First-principles data

crystal & system & functional & remark & result \\
\hline
film of Bi(01-12) (R-3m) on MgO(100) (Fm-3m) & - & r2SCAN+rVV10 & - & smallest cross-interface atomic separation 3.43 Å; interfacial dipole 0.28 eV \\
Eu/6H-SiC(0001) & - & r²SCAN & - & interface energy E_int 0.82 J m⁻² \\
Zn3P2(001) (P42/nmc)/AgIn5Se8(001) (P-42m) heterostructure & - & r2SCAN+rVV10 with HSE06 band edges & - & valence band offset of Zn3P2 with respect to AgIn5Se8 1.57 eV; conduction band offset of Zn3P2 with respect to AgIn5Se8 1.56 eV \\
N_Si at the Sc3Si5(11-20)/Si(001) interface & 1.12×10¹⁴ cm⁻² & r²SCAN & another sort of site lies lower; an idealized interface; this method failed its lab check & relative energy of the interface interstitial (main interface site as zero) -0.88 eV; interfacial substitutional (Si site) energy offset from the main interface site 0.00 eV; E(interstitial in Sc3Si5 bulk) − E(main interface site) -0.47 eV; dopant energy on the Si sublattice deep inside Sc3Si5, relative to the primary interface site 0.20 eV \\
PdS2(001) (Pbca)/SrCN2(01-12) (R-3m) heterostructure & - & r2SCAN+rVV10 with HSE06 band edges & - & valence band offset of PdS2 with respect to SrCN2 0.26 eV; conduction band offset of PdS2 with respect to SrCN2 -3.25 eV \\
R-3c Ti2O3(11-20) on R-3m KLuS2(10-11) & - & r2SCAN+rVV10 with HSE06 band edges & this method failed a lab check: a barrier's change between two metals on one substrate & electron Schottky barrier 1.03 eV; hole Schottky barrier 2.25 eV \\
Al0.375Ga0.625As0.8125Sb0.1875/GaAs0.6875Sb0.3125 on GaAs(001) & - & HSE06+SOC & - & conduction band offset of GaAs0.6875Sb0.3125 with respect to Al0.375Ga0.625As0.8125Sb0.1875 -0.230 eV; valence band offset of Al0.375Ga0.625As0.8125Sb0.1875 with respect to GaAs0.6875Sb0.3125 -0.381 eV; calculated bandgap of Al0.375Ga0.625As0.8125Sb0.1875 1.520 eV; calculated bandgap of GaAs0.6875Sb0.3125 0.909 eV \\
GeAsSe(001) (Pnna) covered by TiGa3(112) (I4/mmm) & - & r2SCAN+rVV10 with HSE06 band edges & this method failed a lab check: a barrier's change between two metals on one substrate & electron Schottky barrier 0.74 eV; hole Schottky barrier 1.54 eV \\
crystalline W3Ca in contact with Al2O3, interfacial oxygen 4.5 nm⁻² & - & r2SCAN with HSE06 band edges & a learned potential made the glass; doubtful & hole Schottky barrier 5.008 eV \\
crystalline Ir3W in contact with HfO2 & - & r²SCAN & a learned potential made the glass & vacuum WF of the gate electrode with the dielectric removed 5.210 eV; ideal work of separation with unrelaxed surfaces 2.583 J m⁻² \\
crystalline Nb3ScN4 in contact with Al2O3, interfacial oxygen 2 nm⁻² & - & r2SCAN with HSE06 band edges & a learned potential made the glass; doubtful & hole Schottky barrier 3.868 eV \\
Pt7Cu/Ge(110) & - & r2SCAN with HSE06 band edges & this method failed its lab check & electron Schottky barrier 0.78 eV; hole Schottky barrier -0.13 eV \\
amorphous SiO2/predominantly crystalline HfO2 with an oxide layer of 50% polonium and 50% zirconium & - & r²SCAN & a learned potential made the glass & thickness increase 2.879 Å; ΔE per cation vs. crystalline oxide 0.107 eV \\
1L-α-In2Se3 (octahedral In down)/Bi(01-12) interface & - & r2SCAN+rVV10 & - & work of separation without relaxation 0.373 J m⁻²; interlayer spacing at the contact 3.325 Å; WF of the contact 4.155 eV; VL shift on addition of the two-dimensional layer -0.352 eV \\
film of Si(111) (Fd-3m) on HfSe2(0001) (P-3m1) & - & r2SCAN+rVV10 & - & smallest cross-interface atomic separation 2.42 Å \\
film of Ta2C(01-11) (P-3m1) on CuInSe2(103) (I-42d) & - & r2SCAN+rVV10 & - & smallest cross-interface atomic separation 2.00 Å; interfacial dipole -0.31 eV \\
Ca0.8Hf0.2O1.2 on a GaN substrate & - & r2SCAN with hybrid band edges & a learned potential made the glass & valence band offset (barrier for holes) 0.716 eV \\
film of BaB2O4(11-20) (R3c) on Bi2Te2S(0001) (R-3m) & - & r2SCAN+rVV10 & - & work of interfacial separation 0.33 J m⁻²; smallest cross-interface atomic separation 2.64 Å; interfacial dipole -0.56 eV \\
CoSi2(001) contact to Si(001) with Co at half-monolayer coverage and tin substituted for silicon at the interface & 1.69×10¹⁴ cm⁻² & HSE06 & the contact is strongly strained; an idealized interface; the same calculation in r2SCAN failed its lab check & impurity energy at the interface relative to the Si interior -0.34 eV; interfacial segregation energy relative to bulk CoSi2 -1.15 eV; impurity energy in bulk CoSi2 relative to bulk silicon 0.81 eV \\
TiSb2/AlN(0001) & - & r2SCAN with HSE06 band edges & this method failed its lab check & electron Schottky barrier 2.11 eV; hole Schottky barrier 3.50 eV \\
MgSb2O6(100) (P42/mnm)/ErNiSb(110) (F-43m) heterostructure & - & r2SCAN+rVV10 with HSE06 band edges & 4f levels left out & valence band offset of MgSb2O6 with respect to ErNiSb -3.03 eV; conduction band offset of MgSb2O6 with respect to ErNiSb -0.15 eV \\
monolayer ZrSe2 stacked on monolayer WTeS & - & r2SCAN+rVV10 with HSE06 band edges & - & conduction band offset of ZrSe2 with respect to WTeS -0.514 eV \\
RuAl(110) coating on zinc blende-type BN(110) & - & r2SCAN+rVV10 with HSE06 band edges & - & electron Schottky barrier 3.26 eV \\
film of SrMoO4(001) (I41/a) on SrBi2Ta2O9(100) (Cmc21) & - & r2SCAN+rVV10 & - & smallest cross-interface atomic separation 2.35 Å; interfacial dipole -1.04 eV \\